Calculated properties

NaScTe2 in P-3m1, trigonal
functional: r2SCAN meta-GGA
reaction energy for loss of solid Te: 2.55 eV per Te atom